Li2CuS2 in P-4m2, ordered, space group P-4m2, 33% unlike pairs by GGA-PBE (remark: doubtful) → N(E) within ~0.4 eV of EF 0.596 states/eV per atom